Computed values

| compound | symmetry | method | result |
|---|---|---|---|
| CoRh$_{3}$Bi$_{4}$S$_{4}$ | #146 | PET-OMat-S (machine-learned potential) | shear modulus (VRH average) 56.19 GPa; Young's modulus E in the Hill approximation 143.6 GPa; stiffness matrix element C11 180.3 GPa; stiffness matrix element C12 69.90 GPa; stiffness matrix element C13 73.63 GPa; stiffness matrix element C33 173.8 GPa |
| Na$_{2}$BaSiSe$_{4}$ | #121 | PET-OMat-S (machine-learned potential) | shear modulus (VRH average) 8.15 GPa; Young's modulus E in the Hill approximation 22.18 GPa; stiffness matrix element C11 50.44 GPa; stiffness matrix element C12 13.92 GPa; stiffness matrix element C13 17.69 GPa; stiffness matrix element C33 40.58 GPa |
| Sr$_{2}$UZnO$_{6}$ | #225 | PET-OMat-S (machine-learned potential) | shear modulus (VRH average) 42.62 GPa; Young's modulus E in the Hill approximation 113.8 GPa; stiffness matrix element C11 172.2 GPa; stiffness matrix element C12 86.19 GPa; stiffness matrix element C44 42.34 GPa; Poisson's ratio from the Hill-averaged bulk and shear moduli 0.335 |
| Ir$_{4}$Ru$_{5}$ | #139 | PET-OMat-S (machine-learned potential) | shear modulus (VRH average) 196.1 GPa; Young's modulus E in the Hill approximation 486.4 GPa; stiffness matrix element C11 613.2 GPa; stiffness matrix element C12 107.3 GPa; stiffness matrix element C13 218.5 GPa; stiffness matrix element C33 492.6 GPa |
| Li$_{3}$CrH$_{6}$ | #12 | DFT (r2SCAN) | shear modulus (VRH average) 20.49 GPa; Young's modulus E in the Hill approximation 52.67 GPa; largest on-site spin moment 2.719 μ_B; Poisson's ratio from the Hill-averaged bulk and shear moduli 0.286; polycrystalline longitudinal sound velocity 6.604 km/s; transverse sound velocity v$_{t}$ of the polycrystalline aggregate 3.618 km/s |
| Hg$_{2}$Zn$_{5}$Se$_{2}$Te$_{5}$ | #160 | PET-OMat-S (machine-learned potential) | shear modulus (VRH average) 17.98 GPa; Young's modulus E in the Hill approximation 47.05 GPa; stiffness matrix element C11 67.89 GPa; stiffness matrix element C12 27.92 GPa; stiffness matrix element C13 24.75 GPa; stiffness matrix element C33 78.32 GPa |
| Ag$_{3}$AuZn$_{2}$O$_{8}$ | #2 | MACE-MPA-0 (machine-learned potential) | shear modulus (VRH average) 37.84 GPa; Young's modulus E in the Hill approximation 99.65 GPa; Poisson's ratio from the Hill-averaged bulk and shear moduli 0.317; polycrystalline longitudinal sound velocity 4.341 km/s; transverse sound velocity v$_{t}$ of the polycrystalline aggregate 2.248 km/s; elastic-constant Debye temperature T$_{D}$ 324.1 K |
| Mg$_{3}$WO$_{6}$ | #146 | MACE-MPA-0 (machine-learned potential) | shear modulus (VRH average) 73.69 GPa; Young's modulus E in the Hill approximation 188.1 GPa; stiffness matrix element C11 262.6 GPa; stiffness matrix element C12 104.2 GPa; stiffness matrix element C13 74.80 GPa; stiffness matrix element C33 235.0 GPa |